{"compound": "β-Si3N4(0001) (NH2: 6.0/nm², NH: 6.0/nm²)", "system": "reaction N-InMe2* + N2H4 → N-InMe(NHNH2)* + CH4 (co-reactant's ligand exchange; following N-H* + InMe3 → N-InMe2* + CH4; the grafted In is bonded to one N and two NH2 of the surface), 1.50 nm² supercell", "method": "r²SCAN+rVV10", "length of the newly formed In–N bond in the product [Å]": 2.15}